Calculated properties

* Y$_4$ScSe$_7$ (#8), sulfur dopant on a selenium site (S$_\text{Se}$) (site 5 of 7), 1 in 21: HSE03 density of states within about 0.4 eV of the Fermi energy 0.164 states/eV per atom
* Sc$_6$RuP$_2$ (#157), hafnium dopant on a scandium site (Hf$_\text{Sc}$) (11-fold site), 1 in 18: r2SCAN+SOC density of states within about 0.4 eV of the Fermi energy 0.858 states/eV per atom
* Co$_5$Pt$_2$ (#12), (001) surface plane, 11.4 Å film: DFT-HSE06 electron work function 4.45 eV
* Ta$_8$VCrC$_8$ (#83): PET-OMat-S (machine-learned potential) compression modulus 248 GPa
* VPt$_3$ (#221), manganese dopant on a platinum site (Mn$_\text{Pt}$), 1 in 24: DFT-r2SCAN (remark: doubtful: the run may have ended in a false, metastable or unconverged electronic or spin state) density of states within about 0.4 eV of the Fermi energy 0.817 states/eV per atom, spin polarization near the Fermi level 60.98 %, net spin magnetic moment per cell 17.17 μB, maximum local spin moment 4.076 μB
* Na$_2$YTlBr$_6$ (#146), cobalt dopant on a thallium site (Co$_\text{Tl}$), 1 in 4: DFT-r2SCAN net spin magnetic moment per cell 2 μB, maximum local spin moment 1.937 μB
* Pd4GaAl3 (R3), neutral Ga-on-Pd antisite (13-fold site), 32-atom cell, from the pure elements: r2SCAN+rVV10+SOC (remark: doubtful: it includes the strain energy of another functional's geometry) ΔE$_f$ 1.54 eV
* CdSn$_2$Te$_3$ (#139), (100) surface plane, 4.4 Å film: DFT-PBEsol E$_{surf}$ 0.22 J m-2
* La2Pt4NiGa3 (C222), Si substituting for Ga (5-fold site), 1 in 9: DFT-PBEsol ΔE$_{sub}$ -0.73 eV
* Th$_2$S$_2$SeH$_2$ (#166): rVV10 (remark: doubtful) reciprocal of the direction-averaged inverse hole effective mass 1.863 m_e
* CaCuBi (#186), (10-10) surface plane, 4.0 Å film: DFT-r2SCAN electron affinity χ 2.95 eV
* TaMo$_3$S$_4$Te$_4$ (#6), bismuth dopant on a tellurium site (Bi$_\text{Te}$) (site 3 of 4), 1 in 8: vdW-DF2 density of states within about 0.4 eV of the Fermi energy 0.303 states/eV per atom
* LaCuIn (P31m), Pb substituting for In, 1 in 9: PBEsol+D3(BJ) density of states within about 0.4 eV of the Fermi energy 0.675 states/eV per atom
* ordered Ga$_{0.8}$Al$_{0.2}$As$_{0.2}$Sb$_{0.8}$ (#160), cadmium dopant on an aluminum site (Cd$_\text{Al}$), 1 in 4: DFT-r2SCAN ΔE$_{sub}$ 0.88 eV
* Y6PtTe3S2 (C2/m), Br substituting for S, 1 in 8: DFT-HSE06 density of states within about 0.4 eV of the Fermi energy 0.319 states/eV per atom
* Cs$_4$Rb$_2$SbBi (#187), barium dopant on a cesium site (Ba$_\text{Cs}$) (next to 1 Bi, 4 Cs, 3 Rb and 3 Sb), 1 in 16: DFT-HSE06 calculated widest DOS gap near the Fermi level E$_F$ 0.289 eV, calculated HOMO-LUMO gap 0.000 eV